With transition-state theory on rev-vdW-DF2//r2SCAN+rVV10, we obtain for the reaction GeH3CH3(g) → GeH2CH3* + H* (dissociative adsorption) at the two atoms of one dimer (bare Ge and bare Ge) on H-terminated Ge(001)-(2×1) except at the reaction site (2.56 nm² supercell) (remark: r2SCAN+rVV10 missed its lab check on barriers) a base-10 logarithm of the per-site rate (s⁻¹, per free site) of barrier crossing from the gas at 1 Torr and 300 °C of -0.5, a base-10 logarithm of the per-site rate (s⁻¹, per free site) of barrier crossing from the gas at 1 Torr and 400 °C of -0.2, a base-10 logarithm of the per-site rate (s⁻¹, per free site) of barrier crossing from the gas at 1 Torr and 500 °C of 0.1, a log₁₀ of the first-order rate constant for reaction from the adsorbed state, in s⁻¹, at 300 °C of 6.6, a log₁₀ of the first-order rate constant for reaction from the adsorbed state, in s⁻¹, at 400 °C of 7.5 and a log₁₀ of the first-order rate constant for reaction from the adsorbed state, in s⁻¹, at 500 °C of 8.1.
With r2SCAN+rVV10, we obtain for HfO₂ (polar orthorhombic Pca2₁) doped with Gd on 6.25% of the cation sublattice and charge-balanced by vacancies on 1.56% of O sites (ε = -2% (biaxial), (001) film, Hf₃₀Gd₂O₆₃ SQS supercell, uniform P reversal along the tetragonal-mediated path) (remark: 4f levels left out) a transition-state cell volume normalised by the number of cation sites of 32.65 Å³ and a theoretical band gap (at the transition state) of 4.2 eV.